First-principles data

When Na2CuAs (space group Cmcm) is calculated with PBEsol, the net magnetic moment μ is 0.00 μB per atom.

We ran r²SCAN+U on monoclinic Mn2FeO6 (space group P2) and found that its net magnetic moment μ is 0.56 μB per atom.

When Hf2ZrFe5 (space group R-3m) is calculated with r2SCAN, the net magnetic moment μ is 1.14 μB per atom.

When Hf2ICl5 (space group Amm2) is calculated with r2SCAN, the net magnetic moment μ is 0.00 μB per atom.

We ran r2SCAN on Li4MgFeN4 (space group Pmmn) and found that its net magnetic moment μ is 0.00 μB per atom.

When tetragonal CsLa2Br4Cl (space group I4/mcm) is calculated with r2SCAN, the net magnetic moment μ is 0.00 μB per atom.

We ran r²SCAN+D4 on monoclinic YCuSe2 (space group P21/c) and found that its net magnetic moment μ is 0.00 μB per atom.

When monoclinic TlMnF4 (space group C2/c) is calculated with r²SCAN+U+rVV10 (remark: the magnetic order is undecided), the net magnetic moment μ is 0.67 μB per atom.

We ran r²SCAN+U on tetragonal Rb2MnCl5 (space group P4/mmm) and found that its net magnetic moment μ is 0.00 μB per atom.

We ran r2SCAN on Pb3ZrO8 (space group R-3) and found that its net magnetic moment μ is 0.00 μB per atom.

We ran r2SCAN on rhombohedral LiOsF6 (space group R-3) and found that its net magnetic moment μ is 0.00 μB per atom.

When triclinic Co4AlSi2P (space group P1) is calculated with PBE, the net magnetic moment μ is 0.00 μB per atom.

We ran r2SCAN on hexagonal Hf2ZrTi6 (space group P6/mmm) and found that its net magnetic moment μ is 0.00 μB per atom.

We ran r²SCAN+rVV10 on tetragonal Ni3Te (space group I4/mmm) (remark: the magnetic order is undecided) and found that its net magnetic moment μ is 0.00 μB per atom.

We ran r2SCAN on monoclinic Cr2O5 (space group C2/c) and found that its net magnetic moment μ is 0.29 μB per atom.

We ran r2SCAN on YMgCo2Ni2 (space group Imm2) and found that its net magnetic moment μ is 0.57 μB per atom.

We ran r2SCAN on monoclinic CoFeO2(OH)2 (space group Pm) and found that its net magnetic moment μ is 0.00 μB per atom.

We ran r²SCAN+U on tetragonal RbCrICl2 (space group P42/mcm) and found that its net magnetic moment μ is 0.00 μB per atom.

When GaAlCl4 (space group Pnna) is calculated with r²SCAN+rVV10, the net magnetic moment μ is 0.00 μB per atom.

We ran r2SCAN on pyrochlore Cd2Nb2O7 and found that its net magnetic moment μ is 0.00 μB per atom.

When tetragonal VMoSi4 (space group P4/mmm) is calculated with r2SCAN, the net magnetic moment μ is 0.00 μB per atom.

We ran r2SCAN on orthorhombic CeRh2Si (space group Cmcm) (remark: the magnetic order is undecided) and found that its net magnetic moment μ is 0.00 μB per atom.

When tetragonal Mn3Se4 (space group I-42m) is calculated with r2SCAN, the net magnetic moment μ is 1.86 μB per atom.

We ran r2SCAN on rhombohedral Lu2Mn3Ni14 (space group R-3m) and found that its net magnetic moment μ is 0.92 μB per atom.

We ran r2SCAN on orthorhombic CaMgAg (space group Pnma) and found that its net magnetic moment μ is 0.00 μB per atom.

We ran r2SCAN on Pa2O (space group I41/amd) and found that its net magnetic moment μ is 0.00 μB per atom.

We ran PBE on NiBe2Al (space group Fm-3m) and found that its net magnetic moment μ is 0.00 μB per atom.

When Nb9B2C7 (space group Cmmm) is calculated with r2SCAN, the net magnetic moment μ is 0.00 μB per atom.

We ran r²SCAN+rVV10 on tetragonal FeOCl (space group I4/m) and found that its net magnetic moment μ is 0.00 μB per atom.

We ran HSE06 on monoclinic ZrNF (space group P21/c) and found that its net magnetic moment μ is 0.00 μB per atom.

We ran r²SCAN+U on orthorhombic K2MnTiCl6 (space group Pmc21) and found that its net magnetic moment μ is 0.00 μB per atom.

When β-K2SO4-type Ba2SiO4 is calculated with HSE06, the net magnetic moment μ is 0.00 μB per atom.